At the PBE0-D3(BJ)//ωB97X-D3(BJ) level, the gas-phase dissociative electron attachment e⁻ + HfCp(OH) → HfCp + OH⁻ (remark: not checked against measurements) shows a 0 K thermochemical limit for the reaction of 4.03 eV.
According to r2SCAN-D4//ωB97X-D3(BJ), the process SeH(CF₃)(g) + e⁻ → Se(CF₃)(g) + H⁺(g) + 2e⁻ (remark: not checked against measurements) has a 0 K thermochemical limit for the reaction of 16.87 eV.
According to r2SCAN-D4//ωB97X-D3(BJ), electron-impact dissociative attachment of SeOCl₂ gas forming SeCl₂ and O⁻ (remark: not checked against measurements) has a 0 K thermochemical limit for the reaction of 2.48 eV.
According to PBE0-D3(BJ)//ωB97X-D3(BJ), the gas-phase dissociative electron attachment e⁻ + EtPO3H2 → CH3CHP(O)(OH)2 + H⁻ (parent molecule: ethylphosphonic acid) (remark: not checked against measurements) has a 0 K thermochemical limit for the reaction of 3.46 eV.
At the ωB97M-V//ωB97X-D3(BJ) level, the gas-phase ion-pair dissociation e⁻ + WF₂Cl₃ → WFCl₃⁺ + F⁻ + e⁻ (remark: not checked against measurements) shows a 0 K thermochemical limit for the reaction of 9.50 eV.
According to PBE0-D3(BJ)//ωB97X-D3(BJ), the gas-phase dissociative ionization e⁻ + GeH3Et → GeH2Et + H⁺ + 2 e⁻ (remark: not checked against measurements) has a 0 K thermochemical limit for the reaction of 17.10 eV.
According to B2GP-PLYP-D3(BJ)//ωB97X-D3(BJ), the gas-phase dissociative ionization e⁻ + Ge(allyl)Me3 → Ge(allyl)Me2 + CH3⁺ + 2 e⁻ (remark: not checked against measurements) has a 0 K thermochemical limit for the reaction of 13.14 eV.
According to r2SCAN-D4//ωB97X-D3(BJ), the gas-phase dissociative electron attachment e⁻ + C2F3Cl → CFCl⁻ + CF2 (parent molecule: chlorotrifluoroethylene) (remark: not checked against measurements) has a 0 K thermochemical limit for the reaction of 2.48 eV.